Simulation summary

* CaBeC (calcium beryllium carbide) [P4$_{2}$/mmc]: r²SCAN magnetic moment per atom 0.00 μ_B/atom
* Pd$_{6}$Au$_{2}$B (palladium gold boride) [P$\bar{3}$m1]: r²SCAN magnetic moment per atom 0.00 μ_B/atom
* YIrPtSnSi [P4/nmm]: r²SCAN magnetic moment per atom 0.00 μ_B/atom
* Ti$_{4}$N$_{5}$ (titanium nitride) [Cmcm]: r²SCAN magnetic moment per atom 0.00 μ_B/atom
* LaI$_{2}$ (lanthanum iodide) [I4/mmm]: PBE magnetic moment per atom 0.00 μ_B/atom
* VCr$_{2}$P (vanadium chromium phosphide) [I$\bar{4}$]: PBE magnetic moment per atom 0.00 μ_B/atom
* MoO$_{2}$Cl$_{2}$ [Fmm2]: PBE magnetic moment per atom 0.00 μ_B/atom
* Ni$_{2}$Ga$_{2}$Sn intermetallic [P$\bar{3}$m1]: PBE magnetic moment per atom 0.00 μ_B/atom